{"formula": "α-Al2O3", "case": "Ge_Al–Ge_Al, charge +1, spin 1/2, about C3 symmetry, nucleus: Ge with 3 O at 1.89 Å, part of the defect and with the most spin", "xc": "r2SCAN on HSE06 geometries", "remark": "this charge is never the stable one", "quadrupole coupling eQVzz/h of ⁷³Ge [MHz]": -18.4, "net spin on the atom (in its Voronoi cell) [electrons]": 0.407}
{"formula": "2H-AlN", "case": "Hf_Al–Ge_Al, charge -1, spin 1/2, about Cs symmetry, nucleus: Ge with 3 N at 1.99 to 2.00 Å and 1 Hf at 2.59 Å, part of the defect, 2.59 Å from the atom with the most spin", "xc": "HSE", "quadrupole coupling eQVzz/h of ⁷³Ge [MHz]": 62.9, "field-gradient asymmetry η": 0.43, "net spin on the atom (in its Voronoi cell) [electrons]": 0.169, "net s spin on the atom (in its PAW sphere) [electrons]": -0.019, "net p spin on the atom (in its PAW sphere) [electrons]": 0.041, "net d spin on the atom (in its PAW sphere) [electrons]": 0.021}
{"formula": "alpha-quartz GeO2", "case": "Y_Ge, charge 0, spin 1/2, about C1 symmetry, nucleus: Ge with 4 O at 1.73 to 1.74 Å, 4.43 Å from the atom with the most spin", "xc": "HSE", "remark": "a lower, rearranged state exists", "quadrupole coupling eQVzz/h of ⁷³Ge [MHz]": 8.03, "field-gradient asymmetry η": 0.77, "net spin on the atom (in its Voronoi cell) [electrons]": 0.000}